ordered HgSn0.5Si0.5P2 [I-4, #82], N(i) center
functional: r2SCAN
effective volume of one added nitrogen atom: 16.3 Å^3
change in the cell's net magnetic moment due to a single nitrogen interstitial: 1 μB

ordered W0.5Mo0.5 [Fd-3m, #227], N(i) center
functional: r2SCAN
effective volume of one added nitrogen atom: 8.4 Å^3
change in the cell's net magnetic moment due to a single nitrogen interstitial: 0.00 μB

Sr7Nb6O21 [R-3, #148], N(i) center
functional: r2SCAN
effective volume of one added nitrogen atom: 1.2 Å^3
change in the cell's net magnetic moment due to a single nitrogen interstitial: 0.00 μB

Sc2Tc3Si4 [P21/c], interstitial N
functional: r2SCAN
effective volume of one added nitrogen atom: 8.7 Å^3
change in the cell's net magnetic moment due to a single nitrogen interstitial: 0.00 μB

silica [I-42d, #122], N(i) center
functional: r2SCAN
remark: with one O atom pushed out of its site
effective volume of one added nitrogen atom: 10.0 Å^3

ordered NiGe0.5Si0.5 [P2_1/m, #11], N(i) center
functional: r2SCAN
effective volume of one added nitrogen atom: 10.1 Å^3
change in the cell's net magnetic moment due to a single nitrogen interstitial: 0.00 μB